Task: estimate the PBEsol on rescaled r²SCAN geometries result for carbon at an interstitial site in orthorhombic MoN [#62] (most stable configuration, C chemical potential from CH4 (reactant) and H2 (product)) (remark: not checked against measurements; the defect's cell may have distorted, which slightly raises its energy).
Answer: energy of solution ΔE_sol (ZPE not included) 4.81 eV and solution energy E_sol with r²SCAN ZPE 4.27 eV

Q: What does HSE06 ΔSCF on r²SCAN+rVV10 geometries give for a C atom (in C6H16NSi; bonded to H, N and 2 C; one of 2 alike) of reacted SiH3(NiPr2) (split into C6H16NSi (on Hf and O) and H (on Hf)) on bare m-HfO2(001) surface (adsorbed at an areal density of 0.95/nm²) (remark: not checked against measurements; the surface is metastable, as it has a lower form; other products may be lower)?
A: The core-level C 1s binding-energy shift (relative to C bonded to H, N and 2 C in gaseous SiH3(NiPr2)) is -0.08 eV.

Q: What does B2GP-PLYP-D3(BJ)//ωB97X-D3(BJ) give for the gas-phase dissociative electron attachment e⁻ + Ti(OMe)3(OSiMe3) → Ti(OMe)2(OSiMe3)⁻ + OCH3 (remark: not checked against measurements)?
A: The thermochemical threshold at 0 K is 4.03 eV.

Q: What does r2SCAN give for an O atom (bonded to 3 In and 1 Zn; 3.11 Å from the defect) at an O vacancy holding one H (charge +1; as H on metal; the missing O was bonded to 3 In and 1 Zn; nearest metals Zn at 1.8 Å, In at 2.2 Å, In at 2.3 Å, In at 2.8 Å and In at 2.9 Å) in a-In-Zn-O (cation ratio In:Zn = 1:1) (remark: not checked against measurements; a learned potential made the glass; without the cell's charged background, about 0.2 eV higher per unit of positive charge; with the core hole its sign may differ)?
A: The initial-state oxygen 1s core-electron binding energy minus its mean value in the film without defects is 0.37 eV and the initial-state contribution to the O 1s binding energy shift, referenced to the same atom with no defect present is 0.04 eV.

Task: estimate the optB86b-vdW on r²SCAN geometries result for Y on Si's site in WSi2 [I4/mmm] (rich limits set by the pure elements or spontaneous vacancies, ignoring other compounds) (remark: not checked against measurements; may not be converged with the cell's size).
Answer: dissolution energy of Y from bulk Y (W-rich) 2.62 eV and dissolution energy of Y from bulk Y (Si-rich) 3.08 eV

Task: estimate the optB88-vdW//rev-vdW-DF2 result for the reaction AlH(acac)* → Al(acac)* + H* on Al/Cu-terminated η2-CuAl(001) (axes b < c < a) (acac: acetylacetonate) (remark: this method puts whole depositions too far uphill).
Answer: reaction energy E_rxn, non-interacting separate adsorbates 0.55 eV

Task: estimate the optB86b-vdW on r²SCAN geometries result for a bismuth dopant on a silicon site in cubic Ni3Si [#221] (Δμi ≤ 0 and vacancy E_f ≥ 0 as the only bounds on the rich limits, no limits from other compounds) (remark: not checked against measurements).
Answer: dissolution energy of Bi from bulk Bi (Ni-rich) 1.29 eV and dissolution energy of Bi from bulk Bi (Si-rich) 3.10 eV

Task: estimate the HSE06 ΔSCF result for an O atom (bonded to 2 Si at 1.60 to 1.70 Å with an angle of 132°; 3.4 Å from the defect's centre; 1.7 Å into the Si0.5Ge0.5 from the interface) at interstitial H (charge -1; 3.3 Å into the Si0.5Ge0.5 from the interface) in a stack of SiO2 on strained Si0.5Ge0.5(001) lattice-matched in plane to Si (remark: atoms' shifts narrowly missed their lab check; one small model of the interface; the alloy is an ordered stand-in).
Answer: ΔEB(O 1s) relative to the same atom in the defect-free system -1.12 eV

Task: estimate the PBEsol on r²SCAN geometries result for vacancy-mediated migration of zirconium in cubic PtAl2 [#225] (substitutional on the Al site, paired with V_Al) (remark: not checked against measurements; activation energies built on it missed their lab check).
Answer: Em (3D) 0.96 eV and highest saddle-point energy for solute jumps, relative to the most stable solute–vacancy pair 0.60 eV

Task: estimate the LAK with a full core hole on r²SCAN geometries result for an O atom (of a hydroxyl; neighbours In at 2.18 Å (which has 6 O), In at 2.20 Å (5 O), In at 2.33 Å (6 O); H at 0.971 Å; 0.97 Å from the defect) at interstitial H (charge +1; as a hydroxyl; nearest metals In at 2.7 Å, In at 2.7 Å, In at 2.8 Å, Ga at 3.1 Å and In at 3.5 Å) in a-In-Ga-O (cation ratio In:Ga = 3:1) (broadened by 1 eV, energy scale aligned to the experimental peak of ZnO) (remark: such values missed their lab check; a learned potential made the glass).
Answer: E_onset (O K-edge, σ = 0.25 Mb) 533.62 eV, centre of gravity of the oxygen K-edge X-ray absorption spectrum over 528–548 eV 539.21 eV, O K-edge NEXAFS peak position (1st of 3) 535.6 eV, O K-edge photoabsorption peak location (no. 2 of 3) 539.2 eV and position of the 3rd of 3 oxygen K-edge X-ray absorption peaks 542.6 eV

Task: estimate the r²SCAN ΔSCF result for a defect pair of a boron dopant on a carbon site and an aluminum dopant on a silicon site in 4H-SiC (4H polytype, charge 0, on the C site with 4 Si at 1.89 Å and the Si site with 4 C at 1.89 to 1.90 Å, atom: Al with 3 C at 1.94 Å and 1 B at 2.30 Å, part of the defect) (remark: such values missed their lab check, which had only other elements).
Answer: Al 2p binding energy minus that of aluminum substituting for silicon in charge state -1 1.03 eV, initial-state component of the Al 2p XPS chemical shift, referenced to aluminum substituting for silicon in the -1 charge state 1.26 eV and final-state contribution to the Al 2p core-level shift relative to Al on the Si site in charge state -1 -0.23 eV

Task: estimate the PBEsol on HSE06 geometries result for a defect pair of a nitrogen dopant on an oxygen site and a nitrogen dopant on an oxygen site in tetragonal HfSiO4 [#141] (charge -1, spin 1/2, about C1 symmetry, nucleus: Hf with 2 N at 2.03 to 2.24 Å and 6 O at 2.15 to 2.36 Å, 2.24 Å from the atom with the most spin) (remark: this charge is never the stable one).
Answer: Voronoi spin population of the atom -0.014 electrons

Task: estimate the HSE06 result for a defect pair of a chlorine dopant on an oxygen site and a calcium dopant on a zirconium site in monoclinic ZrO2 (charge -2, spin 1/2, on the O site with 3 Zr at a mean 2.09 Å, about C1 symmetry, nucleus: Zr with 6 O at 2.05 to 2.29 Å and 1 Cl at 2.47 Å, with the most spin) (remark: hardly checked against measurements for such a metal; the orbital term is left out, and may be large; the isotropic part lacks core polarization).
Answer: ⁹¹Zr dipolar hyperfine term T (A∥ = a_iso + 2T) -9.94 MHz

Q: What does HISS give for interstitial Si near the interface of HfO2/SiO2 on Si(001) (2.6 Å into the amorphous SiO2 from interface 1, the upper (001) face of Si against SiO2, bonded to 2 O at charge +2, bonded to 1 O + 2 Si at charge -2) (remark: one site in one model; includes a wider rearrangement of the stack; the defect moves or rebonds away from this site; not converged with the cell's size; the same calculation in HSE06 missed its lab check)?
A: The defect effective U parameter centered on charge state -1 is 0.51 eV.

Q: What does PBEsol on rescaled r²SCAN geometries give for sulfur at an interstitial site in hexagonal TaN [#187] (minimum-energy configuration, S_N plus kicked-out N, S coordination 6 Ta + 4 N, off-lattice host N, S2(g) as the S reservoir) (remark: not checked against measurements; the small cell strains the interstitial, raising its energy)?
A: The energy of solution ΔE_sol (ZPE not included) is 5.86 eV and the solution energy E_sol with r²SCAN ZPE is 5.93 eV.

Task: estimate the HSE06-D3(BJ)//r²SCAN+rVV10 result for the reaction In* + CH3CN(g) → In(CH3CN)* at a top In atom (originally bonded to 6 F) on (01-12)-oriented InF3 surface (cell area 1.17 nm²) (remark: not checked against measurements).
Answer: reaction energy ΔE for taking up the ligand -0.83 eV